WC run on NbSi6Ta2 [C222, orthorhombic], biaxially strained by +2% in the (001) plane (remark: doubtful: the average over energy may be far from the value at the Fermi level itself, and can even change the other way) finished: N(E) within ~0.2 eV of EF = 0.355 states/eV per atom